Simulation summary

lanthanum replacing zirconium paired with a vacancy of oxygen at the 180-degree domain wall on (010) in polar orthorhombic (Pca21) ZrO₂ (with the tetragonal pattern kept and the polar layers in register, charge +1, defect at (0, 0, 0) and (-0.25, -0.25, -0.25) of the non-polar parent's cell, 3-fold O site, one defect per 54 Å² of wall) was studied in r2SCAN+rVV10 (remark: the defect changes its form as the wall passes), where its shortest bond length of La in the energetically favoured domain equals 2.21 angstrom and its Bader partial charge of the lanthanum atom in its preferred domain equals 2.12 e.